DFT results

formula; space group; case; method; W (frontier d-orbital bandwidth) [eV]; maximum hopping amplitude t_max of the frontier d bands [eV]; variation in orbital energy among the frontier d orbitals [eV]
Cs2V5O13 (cesium vanadium oxide); I4mm, No. 107; bands: r2scan; r2SCAN; 0.59; 0.070; 0.00
Ca2BiCrO6; Cmc21; bands: r2scan; r2SCAN; 0.21; 0.026; 0.06